{"compound": "homogeneous gas-phase protolytic reaction between Ti(NH2)Cl3 and NH3 producing Ti(NH2)2Cl2 and HCl", "method": "ωB97X-D3(BJ)", "ΔS‡(298 K, 1 bar) relative to separated reactants on the singlet surface [J/(mol K)]": -161.2, "zero-point vibrational energy contribution to the enthalpy of activation from separated reactants along the singlet path [kJ/mol]": -6.2}
{"compound": "homogeneous gas-phase protolytic reaction between SiH3N(CH3)2 and HBr producing SiH2BrN(CH3)2 and H2", "method": "ωB97X-D3(BJ)", "ΔS‡(298 K, 1 bar) relative to separated reactants on the singlet surface [J/(mol K)]": -148.3, "zero-point vibrational energy contribution to the enthalpy of activation from separated reactants along the singlet path [kJ/mol]": 6.1}
{"compound": "gas-phase oxidative addition Ru(Me-amd)2(CO) + CH3CH2I → Ru(Me-amd)2(C2H5)I(CO)", "system": "Me-amd: N,N'-dimethylacetamidinate", "method": "ωB97X-D3(BJ)", "ΔS‡(298 K, 1 bar) relative to separated reactants on the singlet surface [J/(mol K)]": -208.4, "zero-point vibrational energy contribution to the enthalpy of activation from separated reactants along the singlet path [kJ/mol]": 5.0}
{"compound": "gas-phase protolysis YCp3 + N2H4 → Y(NH2NH)Cp2 + CpH", "method": "ωB97X-D3(BJ)", "ΔS‡(298 K, 1 bar) relative to separated reactants on the singlet surface [J/(mol K)]": -162.3, "zero-point vibrational energy contribution to the enthalpy of activation from separated reactants along the singlet path [kJ/mol]": -13.2}
{"compound": "silyl-transfer reaction Mo(CH2CHCH2)4 + SiH4 → Mo(CH2CHCH2)3(SiH3) + CH3CHCH2 in the gas phase", "method": "ωB97X-D3(BJ)", "ΔS‡(298 K, 1 bar) relative to separated reactants on the singlet surface [J/(mol K)]": -127.2, "zero-point vibrational energy contribution to the enthalpy of activation from separated reactants along the singlet path [kJ/mol]": 4.1}
{"compound": "homogeneous gas-phase protolytic reaction between SiH(CH3)3 and PH3 producing CH3SiH(CH3)PH2 and CH4", "method": "ωB97X-D3(BJ)", "ΔS‡(298 K, 1 bar) relative to separated reactants on the singlet surface [J/(mol K)]": -142.2, "zero-point vibrational energy contribution to the enthalpy of activation from separated reactants along the singlet path [kJ/mol]": 1.2}
{"compound": "gas-phase abstraction Sc(MeCp)3 + CH3 → Sc(cyclo[C(CH2)CHCHCHCH])(MeCp)2 + CH4", "method": "ωB97X-D3(BJ)", "activation entropy at 298 K and 1 bar relative to the separated reactants on the doublet surface [J/(mol K)]": -139.9, "ZPE correction to the doublet barrier height measured from the isolated reactants [kJ/mol]": -1.7}
{"compound": "insertion W(CH3)6(g) + SiF2(g) → W(SiF2CH3)(CH3)5(g)", "method": "ωB97X-D3(BJ) (ωB97X-V for some structures)", "ΔS‡(298 K, 1 bar) relative to separated reactants on the singlet surface [J/(mol K)]": -173.1, "zero-point vibrational energy contribution to the enthalpy of activation from separated reactants along the singlet path [kJ/mol]": 3.4}
{"compound": "gas-phase protolysis Pt(MeCp)(CH3)I2 + HI → Pt(MeCp)I3 + CH4", "method": "ωB97X-D3(BJ)", "ΔS‡(298 K, 1 bar) relative to separated reactants on the singlet surface [J/(mol K)]": -152.5, "zero-point vibrational energy contribution to the enthalpy of activation from separated reactants along the singlet path [kJ/mol]": -1.2}
{"compound": "the gas-phase protolysis In(CH3)3 + HN(CH3)2 → In(N(CH3)2)(CH3)2 + CH4", "method": "ωB97X-D3(BJ)", "ΔS‡(298 K, 1 bar) relative to separated reactants on the singlet surface [J/(mol K)]": -179.9, "zero-point vibrational energy contribution to the enthalpy of activation from separated reactants along the singlet path [kJ/mol]": -8.1}
{"compound": "vapor-phase conversion of In(C2H5)F2 and Zn(C2H5)2 into In(C2H5)2F and Zn(C2H5)F by exchange of ligands", "method": "ωB97X-D3(BJ)", "ΔS‡(298 K, 1 bar) relative to separated reactants on the singlet surface [J/(mol K)]": -197.7, "zero-point vibrational energy contribution to the enthalpy of activation from separated reactants along the singlet path [kJ/mol]": 3.3}
{"compound": "gas-phase ligand exchange WH2Cp2 + Al(N(CH3)2)3 → WH(N(CH3)2)Cp2 + AlH(N(CH3)2)2", "method": "ωB97X-D3(BJ)", "ΔS‡(298 K, 1 bar) relative to separated reactants on the singlet surface [J/(mol K)]": -206.3, "zero-point vibrational energy contribution to the enthalpy of activation from separated reactants along the singlet path [kJ/mol]": 0.8}